First-principles data

* NbRu4Zn2Ge (P4/mmm): PBEsol bulk modulus K 240 GPa
* Ba3Pd3Zn3GaSi2 (Cm): PBEsol (remark: doubtful) energy relative to the composition-weighted average of BaPdZnGa and BaPdZnSi in their R3m forms 2.427 meV atom⁻¹